Simulation summary

DFT (r2SCAN) predicts that CaZn2Si2O7·H2O (Aea2) has an average Ca vibrational frequency ω_av of 204 1/cm, an average Zn vibrational frequency ω_av of 190 1/cm, an average H vibrational frequency ω_av of 1687 1/cm, an average Si vibrational frequency ω_av of 586 1/cm and an average O vibrational frequency ω_av of 484 1/cm.

r2SCAN+U and HSE06 gives FeO6SbZn2 (#146) a maximum thickness-shear-mode (TSM) coupling coefficient k² of 1.3 %, a maximum clamped-film piezoelectric constant e_31,f of 0.69 C/m² and a largest piezoelectric energy harvesting (PEH) figure of merit of 2.1 GPa.

r2SCAN+SOC gives holes in LaAl(BO3)2 (R-3) a 300 K Seebeck coefficient when doped to 1e+18 carriers per cubic centimeter of 800 μV/K, a 300 K Seebeck coefficient when doped to 1e+19 carriers per cubic centimeter of 602 μV/K, a 300 K Seebeck coefficient when doped to 1e+20 carriers per cubic centimeter of 404 μV/K and a 300 K Seebeck coefficient when doped to 1e+21 carriers per cubic centimeter of 209 μV/K.

DFT (r2SCAN) predicts that CaMg2N4W (#31) has a binding energy per atom relative to free atoms (SOC included) of 5.17 eV per atom.

DFT (r2SCAN) gives the Si(2p) photoemission peak of O5SiZn2 (#44) (reference: silicon, in space group 227) a binding energy relative to the valence band maximum of 100.52 eV, a XPS chemical shift of 1.73 eV, an initial-state contribution to the binding energy shift of -0.60 eV and a core-hole screening contribution to the binding energy shift of 2.33 eV.

DFT (r2SCAN) gives B4Bi2CaO10 (#2) a frequency of the most intense IR-active phonon of 1260 1/cm, an IR intensity of the most intense mode of 1821 km/mol, a combined IR intensity of all vibrational modes of 16679 km/mol and a highest polar LO phonon frequency of 1497 1/cm.

r2SCAN+rVV10 gives HgZnSe2 (I-42d) a minimum Zn–Se interatomic distance of 2.44 Å and a minimum Hg–Se interatomic distance of 2.66 Å.

hybrid DFT (HSE06) gives hole-type charge carriers in Cs3F6Tb (#225) a 900 K Seebeck coefficient when doped to 1e+18 carriers per cubic centimeter of 870 μV/K, a 900 K Seebeck coefficient when doped to 1e+19 carriers per cubic centimeter of 672 μV/K, a 900 K Seebeck coefficient when doped to 1e+20 carriers per cubic centimeter of 473 μV/K and a 900 K Seebeck coefficient when doped to 1e+21 carriers per cubic centimeter of 272 μV/K.